Simulation summary

r2SCANh run on SrInGeH (P3m1) finished: calculated minimum direct band gap = 1.32 eV, calculated density = 5.25 g cm⁻³, decomposition energy ΔEd (compound minus competing phases) = 1 meV/atom